[r2SCAN+SOC] LaRuPdSi2 [I-4m2], (100) facet, film thickness 6.2 Å (remark: doubtful: it includes the strain energy of another functional's geometry): surface energy = 1.7 J/m2
[r2SCAN+SOC] Hf4RhPd [Cmmm], (100) facet, film thickness 9.2 Å (remark: doubtful: it includes the strain energy of another functional's geometry): surface energy = 1.9 J/m2
[MACE-MPA-0 (machine-learned potential)] ScO (scandium monoxide) [R-3m], (10-10) facet, film thickness 9.5 Å: surface energy = 0.6 J/m2
[r2SCAN] ScPdCuSn [F-43m], (110) facet, film thickness 6.8 Å: surface energy = 1.3 J/m2
[HSE06] La4ZnAl2 [R-3m], (10-11) surface, 4.5 Å film (remark: doubtful: it includes the strain energy of another functional's geometry): surface energy = 0.9 J/m2
[r2SCAN] LaCoGeN [P4/nmm], (100) surface, 5.7 Å film: surface energy = 1.6 J/m2
[vdW-DF-cx] PdAgS4 [P2/c], (010) facet, film thickness 11.6 Å (remark: doubtful: it includes the strain energy of another functional's geometry): surface energy = 0.5 J/m2
[MACE-MPA-0 (machine-learned potential)] Ti3CuAl2 [P2/m], (001) facet, film thickness 13.7 Å: surface energy = 1.6 J/m2
[HISS] Ti6N5 [C2/m], (110) facet, film thickness 4.3 Å (remark: doubtful: it includes the strain energy of another functional's geometry): surface energy = 2.7 J/m2
[HSEsol] Cd3HgS3Se [Cm], (010) facet, film thickness 6.3 Å (remark: doubtful: it includes the strain energy of another functional's geometry): surface energy = 0.4 J/m2
[r2SCAN] NpFe2Si2 [I4/mmm], (100) facet, film thickness 7.8 Å (remark: doubtful: the cell isn't fully relaxed): surface energy = 2.2 J/m2
[AM05] Cs2SnBrI3 [Immm], (100) facet, film thickness 5.8 Å (remark: doubtful: it includes the strain energy of another functional's geometry): surface energy = 0.1 J/m2